Simulation summary

We ran PET-OMAD-S (machine-learned potential) on hexagonal Sc<sub>3</sub>Ir<sub>2</sub>In<sub>3</sub> (P-62m, No. 189) and found that its wavenumber of the lowest-lying optical phonon at the Brillouin zone centre (negative if imaginary) is 77.28 cm-1.
When monoclinic Nb<sub>4</sub>VC<sub>5</sub> (C2/m, No. 12) is calculated with PBEsol, the wavenumber of the lowest-lying optical phonon at the Brillouin zone centre (negative if imaginary) is 106.3 cm-1.
We ran SevenNet-l3i5 (machine-learned potential) on tetragonal DyCuSb<sub>2</sub> (P4/nmm, No. 129) and found that its wavenumber of the lowest-lying optical phonon at the Brillouin zone centre (negative if imaginary) is 43.83 cm-1.
We ran MACE-MPA-0 (machine-learned potential) on CdAl4As4Se (R3m) and found that its wavenumber of the lowest-lying optical phonon at the Brillouin zone centre (negative if imaginary) is 36.53 cm-1.
We ran PET-OMat-S (machine-learned potential) on tetragonal MnNi<sub>2</sub>Zn (I4/mmm, No. 139) and found that its wavenumber of the lowest-lying optical phonon at the Brillouin zone centre (negative if imaginary) is 179.9 cm-1.
We ran PET-OMat-S (machine-learned potential) on tetragonal Zr<sub>2</sub>MnCu (P4/mmm, No. 123) and found that its wavenumber of the lowest-lying optical phonon at the Brillouin zone centre (negative if imaginary) is 93.79 cm-1.
We ran EAM (force field) on rhombohedral AgAl<sub>6</sub> (R-3m, No. 166) and found that its wavenumber of the lowest-lying optical phonon at the Brillouin zone centre (negative if imaginary) is 44.76 cm-1.
When hexagonal Mn<sub>2</sub>IrN (P-6m2, No. 187) is calculated with PBEsol, the wavenumber of the lowest-lying optical phonon at the Brillouin zone centre (negative if imaginary) is 154.3 cm-1.
We ran PET-MAD-S 1.6 (machine-learned potential) on rhombohedral BaLa<sub>2</sub>Pt (R-3m, No. 166) and found that its wavenumber of the lowest-lying optical phonon at the Brillouin zone centre (negative if imaginary) is 23.98 cm-1.
We ran PBEsol on rhombohedral Ru<sub>2</sub>Ni<sub>3</sub>Cu<sub>2</sub> (R-3m, No. 166) and found that its wavenumber of the lowest-lying optical phonon at the Brillouin zone centre (negative if imaginary) is 56.31 cm-1.
We ran EAM (force field) on Pd3Au3Cu2 (Immm) and found that its wavenumber of the lowest-lying optical phonon at the Brillouin zone centre (negative if imaginary) is 74.76 cm-1.
We ran PET-MAD-S 1.6 (machine-learned potential) on trigonal CsLiZrF<sub>6</sub> (P312, No. 149) and found that its wavenumber of the lowest-lying optical phonon at the Brillouin zone centre (negative if imaginary) is 51.72 cm-1.
We ran PET-OMat-S (machine-learned potential) on rhombohedral BaRh<sub>2</sub>In (R-3m, No. 166) and found that its wavenumber of the lowest-lying optical phonon at the Brillouin zone centre (negative if imaginary) is 44.08 cm-1.
We ran SevenNet-l3i5 (machine-learned potential) on monoclinic Sn<sub>2</sub>Te<sub>5</sub> (C2/m, No. 12) and found that its wavenumber of the lowest-lying optical phonon at the Brillouin zone centre (negative if imaginary) is 11.94 cm-1.
We ran MACE-MPA-0 (machine-learned potential) on HfTi2C3 (I4/mmm) and found that its wavenumber of the lowest-lying optical phonon at the Brillouin zone centre (negative if imaginary) is 172.3 cm-1.
When RuRh3 (I4/mmm) is calculated with PBEsol, the wavenumber of the lowest-lying optical phonon at the Brillouin zone centre (negative if imaginary) is 178.4 cm-1.
We ran Stillinger-Weber (force field) on monoclinic Cd<sub>2</sub>HgSeTe<sub>2</sub> (Cm, No. 8) and found that its wavenumber of the lowest-lying optical phonon at the Brillouin zone centre (negative if imaginary) is 55.98 cm-1.
When tetragonal BaZnAlSi<sub>2</sub> (I-4m2, No. 119) is calculated with MACE-MPA-0 (machine-learned potential) (remark: doubtful: it relaxed to a cell whose proportions differ from the given one's by over 8%), the wavenumber of the lowest-lying optical phonon at the Brillouin zone centre (negative if imaginary) is 84.75 cm-1.
When trigonal HfZrO (P3m1, No. 156) is calculated with SevenNet-0 (machine-learned potential), the wavenumber of the lowest-lying optical phonon at the Brillouin zone centre (negative if imaginary) is 83.07 cm-1.
We ran PBEsol on trigonal InAlNSb (P3m1, No. 156) and found that its wavenumber of the lowest-lying optical phonon at the Brillouin zone centre (negative if imaginary) is 60.54 cm-1.
When trigonal Ti<sub>3</sub>Co<sub>2</sub>Cu (P-3m1, No. 164) is calculated with SevenNet-l3i5 (machine-learned potential), the wavenumber of the lowest-lying optical phonon at the Brillouin zone centre (negative if imaginary) is 56.35 cm-1.
We ran PBEsol on hexagonal Mg<sub>3</sub>Pd<sub>2</sub>Ag<sub>3</sub> (P-62m, No. 189) and found that its wavenumber of the lowest-lying optical phonon at the Brillouin zone centre (negative if imaginary) is 51.89 cm-1.
We ran PBEsol on orthorhombic Fe<sub>2</sub>Pt<sub>3</sub> (Fdd2, No. 43) and found that its wavenumber of the lowest-lying optical phonon at the Brillouin zone centre (negative if imaginary) is 39.22 cm-1.
We ran PBEsol on tetragonal LaHf<sub>2</sub>Ir<sub>2</sub> (I4/mmm, No. 139) and found that its wavenumber of the lowest-lying optical phonon at the Brillouin zone centre (negative if imaginary) is 77.72 cm-1.